Calculated properties

crystal & symmetry & case & functional & remark & slope of the migration barrier with tensile biaxial strain in the (001) plane (minimum over orientations) [meV/%] & slope of the migration barrier with tensile biaxial strain in the (001) plane (maximum over orientations) [meV/%] & slope of the migration barrier with tensile strain under uniaxial stress along [110] (minimum over orientations) [meV/%] & slope of the migration barrier with tensile strain under uniaxial stress along [110] (maximum over orientations) [meV/%] \\
\hline
cubic Y2O3 & Ia-3 & Fe migration by the interstitial mechanism, path: the lowest for long-range travel, charge +3 & DFT-PBEsol & the supercell may bias an open shell's anisotropy; not checked against measurements & -16 & 50 & -51 & 72 \\
bixbyite Sc$_{2}$O$_{3}$ & - & Ti$_\text{i}$ diffusion, path: the lowest for long-range travel, charge +2 & hybrid DFT (HSE06) & the supercell may bias an open shell's anisotropy; not checked against measurements & -258 & 111 & -204 & 109 \\